| compound | case | method | remark | reaction energy before product desorption, relative to the separated reactants [eV] |
|---|---|---|---|---|
| amorphous HfO2 with 6.7 OH per nm² | reaction HfCl4 → HfCl3* + Cl* at a full inhibitor layer of pinacolborane (bound by HBpin + H* → BC6H12O2* + H2; 3.3 per nm²), less one molecule per cell,, 1.19 nm² cell | rev-vdW-DF2//r2SCAN+rVV10 | not checked against measurements; one patch of a glass that a learned potential made | -0.84 |